Calculated properties

[HSE06-D3(BJ)//r2SCAN+rVV10 with a CCSD(T) cluster correction] α-cristobalite SiO2(101) with 4.9 single silanols per nm², reaction O-AlBr2* + H2O → O-AlBr(OH)* + HBr (co-reactant's ligand exchange; following O-H* + AlBr3 → O-AlBr2* + HBr; the grafted Al is bonded to one O and one OH of the surface), 1.63 nm² cell (remark: r2SCAN+rVV10 missed its lab check on barriers; a higher saddle may lie on the way; a lower path may exist; the products lie above the transition state; the saddle covers only part of the step): reaction barrier with respect to the adsorbed initial state = 1.25 eV, transition-state energy relative to the separated reactants = 0.24 eV, maximum rise in energy from any state to a later one on the full reaction and desorption profile = 1.58 eV